Calculated properties

monoclinic PtGeSe3 in No. 12 was studied in r²SCAN+rVV10, where its volume equals 24.7 Å³ per atom.

orthorhombic Ga4PdCoSc2 in No. 38 was studied in r2SCAN meta-GGA, where its field gradient Vzz (Co) equals -3.96 ×10²¹ V/m², its field gradient's asymmetry (Co) equals 0.99, its quadrupole coupling size (Co) equals 40.2 MHz, its highest NQR line (Co) equals 7.71 MHz, its field gradient Vzz (Pd) equals 4.96 ×10²¹ V/m² and its field gradient's asymmetry (Pd) equals 0.02.